Calculated properties

Crystal & Space group & Case & Functional & Remark & Substitution energy [eV] \\
\hline
Heusler Co2FeGe & Fm-3m & substitutional Re impurity at the Fe site, 1 of 8 replaced & DFT (r2SCAN) & doubtful: it includes the strain energy of another functional's geometry & 1.57 \\